According to HSE06, Hg2Pb3SnS6 [P3m1, No. 156] has a theoretical band gap of 0.51 eV.
According to PBE0, Ag2SnSe3 [Cmc21] (-3% biaxial strain in the (001) plane) has a theoretical band gap of 1.27 eV. Experimentally, unstrained Ag2SnSe3 (phase not stated) has a band gap of 0.81 eV (293 K, photoelectric gap, photoconductivity).
According to HSE06, CrRhPtPd [P4mm, No. 99] ((100) biaxial strain, ε = +1.5%) has a theoretical band gap of 0.00 eV.
According to TM, Hg3PbS2Se2 [Cmm2, No. 35] has a theoretical band gap of 0.52 eV.
At the r2SCAN level, Ti3GaC [Pm-3m, No. 221] (+3% biaxial strain parallel to (001), zero out-of-plane strain) shows a theoretical band gap of 0.00 eV.
At the HSE06+D3 level, C17H22B10 [P-1, No. 2] (at 2 gigapascals) shows a theoretical band gap of 2.56 eV.
According to HSE06, alpha-B [R-3m] (-1.6% uniaxial strain along [11-20]) has a theoretical band gap of 1.89 eV. As measured, unstrained B (phase not stated) has a band gap of 1.55 eV (298 K).
At the PBEsol level, HfSi4C4Sn [Cm, No. 8] ((001) biaxial strain, ε = -3%) shows a theoretical band gap of 0.00 eV.